Simulation summary

Sc2GeTe4 in P2/m, #10
functional: r2SCAN+rVV10
volumetric mass density: 5.49 g cm⁻³
E_compound − E_competing phases: 62 meV/atom
cohesive energy of the solid: 4.20 eV atom⁻¹

Li4BiInO6 in C2
functional: r²SCAN
volumetric mass density: 5.91 g cm⁻³
E_compound − E_competing phases: -2 meV/atom
cohesive energy of the solid: 4.09 eV atom⁻¹

PtInGe in P4/nmm, #129
functional: r²SCAN
volumetric mass density: 10.62 g cm⁻³
E_compound − E_competing phases: 24 meV/atom
cohesive energy of the solid: 4.44 eV atom⁻¹
N(EF): 0.33 per eV per atom

Ti4ZnIn3 in P4/mmm, no spin
functional: r²SCAN
volumetric mass density: 6.92 g cm⁻³
cohesive energy of the solid: 3.66 eV atom⁻¹
N(EF): 0.711 per eV per atom